Computed values

## hexagonal GaN, tin-lithium pair (Sn_Ga–Li_Ga), charge 0, spin 1/2, about C1 symmetry, nucleus: Ga with 4 N at 1.92 to 1.95 Å, 1.94 Å from the atom with the most spin
DFT-HSE06 results
⁶⁹Ga quadrupole coupling constant: 13.7 MHz
asymmetry parameter of the electric-field-gradient (EFG) tensor: 0.36
atomic spin population (Voronoi partitioning): -0.006 electrons
integrated s spin density inside the atomic PAW sphere: -0.006 electrons
l = 1 component of the spin population in the atom's PAW sphere: -0.011 electrons
d-orbital spin population in the atom's PAW sphere: 0.009 electrons

## monoclinic Ga2O3, lithium-beryllium pair (Li_Ga–Be_Ga), charge 0, spin 1/2, on the Ga site with 4 O at a mean 1.84 Å and the Ga site with 4 O at a mean 1.84 Å, about C1 symmetry, nucleus: Ga with 4 O at 1.82 to 1.86 Å, 3.14 Å from the atom with the most spin
DFT-HSE06 results
⁶⁹Ga quadrupole coupling constant: 19.0 MHz
asymmetry parameter of the electric-field-gradient (EFG) tensor: 0.70
atomic spin population (Voronoi partitioning): -0.004 electrons
integrated s spin density inside the atomic PAW sphere: -0.002 electrons
l = 1 component of the spin population in the atom's PAW sphere: -0.004 electrons
d-orbital spin population in the atom's PAW sphere: 0.001 electrons